OFR2 predicts that MgH4O2I2 (C2/m) has a calculated electronic band gap of 4.06 eV.
PET-OMat-S (machine-learned potential) gives LaAuZn2Si (Imm2) (remark: without LO-TO splitting) a highest phonon wavenumber at q = 0 (without LO–TO splitting) of 305 1/cm.
DFT (PBEsol) gives Ca4La2AlInO2 (I4/mmm) a B0 of 61 GPa.
DFT (r2SCAN) predicts that Mg6TeS4Se (Cm) has a V/N of 24.8 Å³/atom.
DFT (r2SCAN) predicts that BaTe3 (P-42_1m) has a softest optical mode frequency at q = 0 (negative if unstable) of 40.56 1/cm.
DFT (PBEsol) predicts that Ir3Pd (R-3m) has a theoretical density of 20.02 g/cm³, a mean nearest-neighbour (NN) spacing of 2.691 Å, a lattice parameter a of 2.718 Å, a c-axis length of 26.57 Å and a ⟨dNN⟩ (Pd site, 12-fold coordination) of 2.732 Å.
HSE06+D3(BJ) gives ZrTe2S (P2_1/m) a DOS within ~0.2 eV of EF of 0.156 states/eV per atom.
PET-OMAD-S (machine-learned potential) predicts that MoAs2 (C2/m) (started as C2/m) has a GH of 83.84 GPa, a Young's modulus (Voigt–Reuss–Hill average) of 210.7 GPa, a Voigt-Reuss-Hill Poisson ratio ν_VRH of 0.256, a vL (polycrystal) of 5.578 km s⁻¹, a transverse wave speed cT in a polycrystalline solid of 3.192 km s⁻¹ and a Debye temperature ΘD from the average sound velocity of 414.5 K.
PBEsol+DMFT gives antiperovskite Ni3ZnC a maximum long-time d-shell magnetic moment in the paramagnetic phase of 0.099 Bohr magnetons, a largest instantaneous d-electron local moment of 1.019 Bohr magnetons and an effective mass enhancement of 1.326.
optB88-vdW gives Ti2Cu2InGa (P-6m2) (remark: doubtful: it includes the strain energy of another functional's geometry) a formation energy of -0.16 eV/atom.
hybrid DFT (HSE06) predicts that wurtzite GaN (P63mc) (+3% biaxial strain in the (11-20) plane, other dimensions held) has a calculated electronic band gap of 2.62 eV. In the lab, unstrained GaN (wurtzite, P63mc) shows a band gap of 3.5 eV (300 K).
BLYP predicts that Li2GeTe3 (Imm2) has a softest optical mode frequency at q = 0 (negative if unstable) of 36.84 1/cm.